We ran DFT (r2SCAN) on orthorhombic Si$_4$VW (No. 65) and found that its lowest optical-branch frequency at the BZ center (negative for an imaginary mode) is 186.0 cm-1.
We ran DFT (PBEsol) on hexagonal La$_2$O$_3$ (No. 164) (+0.5% [11$\bar{2}$0] uniaxial strain) and found that its lowest optical-branch frequency at the BZ center (negative for an imaginary mode) is 103.8 cm-1, its mean phonon thermal conductivity κ$_{ph}$ at a temperature of 300 K is 3.758 W m-1 K-1, its lattice thermal conductivity perpendicular to the c axis at 300 K is 3.795 W m-1 K-1, its κ$_L$ along the c axis at 300 K is 3.683 W m-1 K-1 and its κ$_l$,avg (300 K, no isotope scattering) is 3.759 W m-1 K-1.